The reaction HfCp(OMe)3 → C8H13HfO3* + H* (by C-H scission; HfCp(OMe)3 = (cyclopentadienyl)trimethoxohafnium) at a full inhibitor layer of bis(dimethylamino)dimethylsilane (bound by SiMe2(NMe2)2 → SiC6H17N2* + ½ H2; 1.9 per nm²), less one molecule per cell, on clean (0001) surface of ruthenium (cell footprint 1.57 nm²) was studied in r²SCAN+rVV10, where its net Bader charge of the reacting Ru atom at the TS equals 0.06 e, its net Bader charge of the reacting C atom at the TS equals -0.45 e and its net Bader charge of the reacting H atom at the TS equals -0.03 e.